compound & symmetry & system & functional & remark & vertical emission energy for recombination of a valence band hole with the defect in charge state +1 [eV] & vertical optical transition energy for hole ionization at q = +2 [eV] \\
\hline
monoclinic HfO2 & P21/c & interstitial Ir, net spin 1 μB at charge +2 and 0 μB at charge +1 & HISS & the host also self-traps holes; such values missed their lab check & 2.04 & 4.05 \\